Calculations on a Cl atom (in Cl4W; bonded to W) of the adsorbed product of the step WCl5 → WCl4* + Cl* on clean Pd(111) (adsorbed at a surface density of 0.95 × 10¹⁴ per cm²) with r²SCAN ΔSCF on r²SCAN+rVV10 geometries (remark: not checked against measurements; the product may have lower forms) yield a core-level Cl 2p3/2 binding-energy shift (relative to Cl bonded to H in gaseous HCl, after adding the adsorbate-free surface's work function) of -4.03 eV, an initial-state part of the Cl 2p3/2 shift (relative to Cl bonded to H in gaseous HCl, after adding the adsorbate-free surface's work function) of 0.24 eV and a final-state (screening) part of the Cl 2p3/2 shift (relative to Cl bonded to H in gaseous HCl, after adding the adsorbate-free surface's work function) of -4.27 eV.

Calculations on a Cl atom (bonded to Hf; Cl-Hf 2.36 Å) of intact adsorbed HfCl4 on clean β-Ga2O3(010) surface (adsorbed at a surface density of 0.73 × 10¹⁴ per cm²) with HSE06 ΔSCF on r²SCAN+rVV10 geometries (remark: not checked against measurements; the surface is metastable, as it has a lower form; at best metastable, as a reacted form is lower; a bond of the surface opens) yield a core-level Cl 2p3/2 binding-energy shift (relative to Cl bonded to Hf in gaseous HfCl4) of -2.05 eV.